crystal; symmetry; system; functional; result; expt.
NaCu3S2; R32, rhombohedral; NM calculation; r2SCAN+rVV10; "density 4.62 g/cm³; cohesive energy 3.77 eV/atom"; -
BaLa2O4; Fd-3m, cubic; -; r²SCAN; "depth of the self-trapped hole's level 1.27 eV; hole self-trapping energy 0.47 eV"; -
TaMo7Ge16 (101) surface; I4/mmm, tetragonal; -; r²SCAN; surface energy 1.6 J/m²; -
InN; Pm-3n; -; G₀W₀@r2SCAN; calculated band gap by G0W0 0.70 eV; InN (P63mc): band gap = 0.68 eV (300 K, direct)